DFT results

Task: estimate the r²SCAN with HSE06's shift result for a-Hf$_{0.54}$Nb$_{0.36}$Y$_{0.1}$O$_{2.13}$ (remark: a learned potential made the glass).
Answer: computed Tauc gap 4.36 eV and refractive index at 633 nm 2.125

Q: What does r²SCAN with HSE06's shift give for amorphous B50Si50 oxynitride with 50% N (remark: a learned potential made the glass)?
A: The computed Tauc gap is 4.97 eV and the refractive index at 633 nm is 1.707.

Task: estimate the r²SCAN with HSE06's shift result for a-Se$_{0.42}$Sb$_{0.23}$Te$_{0.2}$Ge$_{0.15}$ (remark: a learned potential made the glass; this method failed a lab check: Tauc gap, between like materials).
Answer: computed Tauc gap 1.10 eV

Q: What does r²SCAN with HSE06's shift give for amorphous Si56Al32Zr12 oxide (remark: a learned potential made the glass)?
A: The computed Tauc gap is 5.86 eV and the refractive index at 633 nm is 1.592.

Task: estimate the r²SCAN with HSE06's shift result for amorphous Zn50Ge28W17Al5 oxide (remark: a learned potential made the glass).
Answer: computed Tauc gap 4.08 eV and refractive index at 633 nm 1.893

Q: What does r²SCAN with HSE06's shift give for amorphous Sb30In10Se50Te10 (remark: a learned potential made the glass; this method failed a lab check: Tauc gap, between like materials)?
A: The computed Tauc gap is 1.20 eV.

Task: estimate the r²SCAN with HSE06's shift result for a-Si$_{0.41}$B$_{0.34}$Li$_{0.25}$O$_{1.46}$ (remark: a learned potential made the glass).
Answer: computed Tauc gap 7.27 eV and refractive index at 633 nm 1.493

Q: What does r²SCAN with HSE06's shift give for amorphous zirconium lanthanum hafnium oxynitride (La/(Zr+La+Hf) = 0.36, Hf/(Zr+La+Hf) = 0.27, N/(N+O) = 0.3) (remark: a learned potential made the glass)?
A: The computed Tauc gap is 3.42 eV and the refractive index at 633 nm is 2.330.

Task: estimate the r²SCAN with HSE06's shift result for a-S$_{0.5}$Si$_{0.36}$Ge$_{0.14}$ (remark: a learned potential made the glass; this method failed a lab check: Tauc gap, between like materials).
Answer: computed Tauc gap 1.82 eV

Q: What does r²SCAN with HSE06's shift give for amorphous silicon calcium boron oxynitride (Ca/(Si+Ca+B) = 0.29, B/(Si+Ca+B) = 0.21, N/(N+O) = 0.13) (remark: a learned potential made the glass)?
A: The computed Tauc gap is 5.77 eV and the refractive index at 633 nm is 1.636.

Task: estimate the r²SCAN with HSE06's shift result for amorphous Si59Y30Al11 oxynitride with 59% N (remark: a learned potential made the glass).
Answer: computed Tauc gap 4.30 eV and refractive index at 633 nm 1.998

Q: What does r²SCAN with HSE06's shift give for a-Hf$_{0.62}$La$_{0.38}$O$_{1.81}$ (remark: a learned potential made the glass)?
A: The computed Tauc gap is 5.43 eV and the refractive index at 633 nm is 2.067.